Pd₈GeSb₂ (C2/m, monoclinic)
functional: r2SCAN
volume-normalised absorption cross-section of a small spherical particle in water over 400–700 nm: 21 μm²/μm³
volume-normalised absorption cross-section of a small spherical particle in water over 700–1350 nm: 5.4 μm²/μm³

GdBiO₂Br₂ (P4mm, tetragonal)
functional: HSE06
computed E_gap: 3.33 eV

Fr2Am3O6 (C2/m)
functional: HSE06
computed smallest direct gap: 0.43 eV

AgSb₂Te₃ (Immm, orthorhombic)
functional: r²SCAN+rVV10
4d orbital population per Ag atom (occupied states): 9.9
occupied Ag 4d band center relative to the Fermi level: -4.61 eV
5s orbital population per Sb atom (occupied states): 1.9
occupied Sb 5s band center relative to the Fermi level: -9.37 eV
5p orbital population per Sb atom (occupied states): 2.9
occupied Sb 5p band center relative to the Fermi level: -3.92 eV

In₃ZrSe₆ (P2₁/m, monoclinic)
functional: r²SCAN+rVV10
EFG V_zz (Zr): 4.11 ×10²¹ V/m²
η_Q(Zr): 0.26
absolute value of the nuclear quadrupole coupling constant of zirconium: 17.5 MHz
highest pure quadrupole resonance frequency of zirconium: 5.18 MHz

Ti2CuZn8 (C2/m)
functional: r2SCAN
cell volume per atom: 14.3 A^3/atom

C₁₄H₁₀N₂O₆V (P1̄, triclinic)
functional: r²SCAN+rVV10
electron effective mass m*: 8.80 m0

C₇H₁₇NO₇S (P1̄, triclinic)
functional: r²SCAN+rVV10
EFG V_zz (N): 2.41 ×10²¹ V/m²
η_Q(N): 0.83
absolute value of the nuclear quadrupole coupling constant of nitrogen: 1.19 MHz
highest pure quadrupole resonance frequency of nitrogen: 1.14 MHz
EFG V_zz (S): 2.28 ×10²¹ V/m²
η_Q(S): 1

Ba3CaPd8 (R3m)
functional: r2SCAN
reflectivity for light of wavelength 450 nm: 42 %
reflectivity for light of wavelength 550 nm: 54 %
reflectivity for light of wavelength 633 nm: 54 %
reflectivity for light of wavelength 650 nm: 54 %

K₃RuO₃ (Cmcm, orthorhombic)
functional: r²SCAN shifted to the HSE06 gap
index of refraction for a-polarized light (589 nm): 1.99
refractive index n_b at 589 nm: 1.90
n (E ∥ c, λ = 589 nm): 1.86

TlCdVF6 (Imma)
functional: r²SCAN+U
nearest-neighbour bond length d(V–F): 1.91 Å
nearest-neighbour bond length d(Cd–F): 2.15 Å
nearest-neighbour bond length d(Tl–F): 2.87 Å

Ba₃SrRe₂O₉ (P6₃/m, hexagonal)
functional: r2SCAN
electron effective mass m*: 5.00 m0